Simulation summary

r2SCAN run on interface between YSn3 and AlGaSb2 (001) finished: interfacial energy = 0.10 J/m^2